| formula | symmetry | method | magnetization M [μB/atom] |
|---|---|---|---|
| monoclinic TlSc2I6 | C2/m | r2SCAN+rVV10 | 0.00 |
| CrFeRh2 | Pmmm | r2SCAN | 0.00 |
| orthorhombic HfTi5In7 | Imm2 | r2SCAN | 0.32 |
| RuO(SO4) | C2/c | r2SCAN | 0.00 |
| monoclinic Mg5MnO6 | C2/m | r2SCAN+U | 0.00 |
| cubic Sr2Ca6IrPd | Fm-3m | r2SCAN | 0.13 |
| trigonal CoPt2 | P-3m1 | r2SCAN | 0.00 |
| NaCaUCl6 | P-31c | r2SCAN+U | 0.33 |